optB88-vdW run on Bi4In2Ba3 (C2/m, monoclinic), (010) slab, 4.9 Å slab finished: work function = 3.19 eV
hybrid DFT (HSE06) run on MoNb10 (C2/m, monoclinic), (001) slab, 6.2 Å slab finished: work function = 3.59 eV